Computed values

HSEsol run on ScSbSe2Te, neutral Te vacancy (V_Te) (next to 3 Sb) in a sheet, 30-atom cell (remark: doubtful) finished: electron affinity (EA) = 4.51 eV
HISS+SOC run on AlIn2PSb2 (space group I-4m2, #119), (100) face, 6.6 Å film finished: electron affinity (EA) = 4.49 eV
hybrid DFT (HSE06) run on NiMg4O5 (space group C2/m, #12), (100) face, 8.6 Å film finished: electron affinity (EA) = 3.72 eV
r2SCAN+D3(BJ) run on Ti2TeSe6, substitutional vanadium on the Te site in a sheet, 1 in 5 finished: electron affinity (EA) = 5.55 eV